Calculated properties

| formula | symmetry | system | functional | remark | result |
|---|---|---|---|---|---|
| H-containing B_Si complex near the SiO2/Si(001) interface (model no. 2) | - | distance from interface 1 into the Si: 8.0 Å | HISS | one site in one model; not checked against measurements | binding energy of H relative to a free H atom (positive if bound), charge state -1 before and after binding 0.89 eV; binding energy relative to an isolated H atom with the Fermi level at the Si valence band maximum (positive = bound) 2.57 eV; Eb vs. free H atom (EF at Si midgap, positive if bound) 1.86 eV; binding energy referenced to a single H atom in vacuum (n-type limit with EF at the Si CBM, positive for exothermic binding) 1.16 eV |
| amorphous Ga-Zn mixed oxide with a molar Ga-to-Zn ratio of 1:1 | - | Zn atom (bonded to 4 O; 2.23 Å from the defect) at an O vacancy (charge +2; the missing O was bonded to 2 Ga and 2 Zn; nearest metals Ga at 1.9 Å, Zn at 2.2 Å, Zn at 2.3 Å, Ga at 3.3 Å and Zn at 3.6 Å) | LAK on r²SCAN geometries | such values missed their lab check; a learned potential made the glass; includes a lasting rearrangement of the glass | ⁶⁷Zn quadrupole coupling constant (C_Q) 42.0 MHz |
| Si3N4 on the polar faces of GaN | - | N atom (bonded to 3 Si at 1.69 to 2.08 Å; 2.3 Å from the defect's centre; 3.1 Å into the amorphous Si3N4 from the interface at the N face (000-1) of GaN) at interstitial H (charge -1; 1.0 Å into the amorphous Si3N4 from the interface at the N face (000-1) of GaN) in a stack | HSE06 ΔSCF | atoms' shifts narrowly missed their lab check; one small model of the interface | defect-induced shift in the N 1s binding energy of the same atom -1.70 eV |
| Ir-on-Ir(211) thermal ALD with a CpIr(CH2=CHCH=CH2) half-cycle followed by the H2O half-cycle | - | doses: 10 Pa for 2 s then 100 Pa for 10 s, with 5 s purges | a mean-field microkinetic model on r²SCAN+rVV10//rev-vdW-DF2 (worse than guessing on published processes) | this model missed its lab check; every site acts as a step edge in the model; the precursor already loosens a ligand as it lands; the model has no sink for the precursor's carbon, so any that stays limits growth; self-limited growth | net per-cycle Ir growth at 400 °C 4.2 atoms/nm² |
| fluorinated α-Al2O3(0001) with 10.2 F/nm² | - | reaction Al* + 3 F* + SiCl4(g) → Al vacancy + AlF2Cl(g) + SiFCl3(g) at a top Al atom (originally bonded to 3 F and 3 O), 1.37 nm² supercell with the surface rebuilt | ωB97M-V//r²SCAN+rVV10 | r2SCAN+rVV10 missed its lab check on which materials etch; the surface has many rebuilt forms, and lower ones may exist | overall reaction energy per atom removed 4.34 eV |
| TiAl3 | I4/mmm | interstitial P, most stable site, P next to 5 Al and 4 Ti, host Al displaced off the lattice sites, P taken from P2 gas | r²SCAN+rVV10 on rescaled r²SCAN geometries | not checked against measurements | dissolution energy neglecting zero-point vibrations 0.29 eV; dissolution energy with r2SCAN zero-point correction 0.32 eV |
| gaseous Co(CO)2 | - | name: dicarbonylcobalt | binary-encounter-Bethe (BEB) theory on G0W0 levels//ωB97X-D3(BJ) | not checked against measurements | total electron-impact ionization cross section at 50 eV 9.42 Å²; total electron-impact ionization cross section at 70 eV 10.5 Å²; total electron-impact ionization cross section at 100 eV 10.9 Å²; total electron-impact ionization cross section at 200 eV 9.72 Å²; total electron-impact ionization cross section at 500 eV 6.44 Å²; total electron-impact ionization cross section at 1000 eV 4.13 Å² |
| amorphous InGaZnO_x (In/Ga/Zn molar ratio 3/1/1) | - | O atom (neighbours In at 2.00 Å (which has 5 O), In at 2.02 Å (5 O), In at 2.07 Å (6 O)), undefected host, quenched structure no. 7, broadening width 1 eV, energies corrected to reproduce the experimental peak in ZnO | r²SCAN with half a core hole | such values missed their lab check; a learned potential made the glass | O K-edge absorption threshold (taken at a cross-section of 0.25 Mb) 531.16 eV; centroid energy of the O K-edge absorption spectrum between 528 and 548 eV 538.91 eV; X-ray absorption peak energy Ep (O K edge, 1st of 2 peaks) 533.3 eV; O K-edge absorption peak energy (2nd of 2 peaks) 539.6 eV |
| antiparallel CdCl2/HfSe2 heterobilayer (CdCl2 on top) sliding from AbC AcB to AbC BaC stacking | - | stacking listed bottom to top, anions in uppercase, layers strained to a common in-plane lattice constant | LDA | not checked against measurements | maximum restoring shear stress for interlayer sliding away from AbC AcB stacking 323 MPa |
| amorphous In-Zn mixed oxide with a molar In-to-Zn ratio of 2:1 | - | In atom (bonded to 6 O; 3.94 Å from the defect) at an O vacancy holding one H (charge -1; as H on metal; the missing O was bonded to 3 In and 1 Zn; nearest metals In at 1.8 Å, In at 2.3 Å, Zn at 2.7 Å, In at 3.7 Å and In at 3.8 Å) | HSE06 on r²SCAN geometries | such values missed their lab check, which had only other elements; a learned potential made the glass; it may ionize in a larger cell; metals trap two of the electrons, and in HSE06 such forms are almost never as stable as charge +1 | ¹¹⁵In nuclear quadrupole coupling constant (C_Q) 145 MHz |
| adsorbate-free AlAs(110) | - | neutral Ga atom on Al's site, A = 1.36 nm² per surface cell | ωB97M-V//r²SCAN+rVV10 | r2SCAN+rVV10 missed its lab check | E(top layer) − E(layer 6) -0.22 eV; subsurface segregation energy from layer 6 to layer 2, negative if favored 0.03 eV; ΔE_seg(L6→L3), negative for favourable segregation -0.01 eV; energy of the atom in the fourth layer relative to the sixth layer 0.00 eV |
| amorphous indium gallium oxide (1:5 In:Ga) with one O replaced by F | - | site: O, original bonds: O–Ga 1.85 Å, O–Ga 1.85 Å, O–Ga 1.89 Å | HSE | a learned potential made the glass; not checked against measurements; one site in one model; includes a lasting rearrangement of the glass | Fermi level, counted upwards from the conduction band minimum, at which the ion takes two electrons and parts into a neutral O vacancy and a distant ion (charge +1) 0.23 eV |
| surface-bound Al(CH3)F2 on aluminum-terminated NiAl(100) | - | - | rev-vdW-DF2 | this method missed its lab check on binding energies | ΔG_ads (harmonic approximation, 200 °C, 10 Pa) -1.21 eV; ΔG_ads (harmonic approximation, 300 °C, 10 Pa) -0.95 eV; ΔG_ads (harmonic approximation, 400 °C, 10 Pa) -0.69 eV |
| P63mc AlN containing 1.3×10²¹ cm⁻³ of Bi_N substitutional defects (2.78% of N sites) | - | non-SOC calculation, ordered array of neutral impurities, host at its undoped r2SCAN lattice constants | LAK on r²SCAN geometries | not checked against measurements | ΔEV on doping (host-core aligned) -0.157 eV; spectral weight retained by the valence band edge 86 %; Bi contribution to the valence band maximum 1.1 %; shift of the conduction band minimum on doping, referenced to the host atomic cores -0.159 eV; Bloch character retained by the conduction band edge 82 %; proportion of the CBM wavefunction residing on Bi 0.8 % |
| HfO2 with the tetragonal P42/nmc structure | - | in-plane lattice fixed to the polar phase's (101) plane at +3% biaxial strain, most stable orientation of this phase | r²SCAN+rVV10 | this method missed its lab check; the tetragonal cell is distorted, and is tetragonal only on average | ΔE relative to the polar Pca2_1 film 27.7 meV per formula unit |
| amorphous InGaZnO_x (In/Ga/Zn molar ratio 3/1/2) | - | 12 O atoms (those within 4 Å of the defect) at an O vacancy (charge +2; the missing O was bonded to 2 In, 1 Ga and 1 Zn; nearest metals In at 1.9 Å, Ga at 2.0 Å, In at 2.6 Å, In at 2.9 Å and Zn at 3.2 Å) | r²SCAN | not checked against measurements; a learned potential made the glass; includes a lasting rearrangement of the glass; without the cell's charged background, about 0.2 eV higher per unit of positive charge | mean initial-state chemical shift in O 1s binding energy with respect to the same sites in the defect-free host 0.11 eV |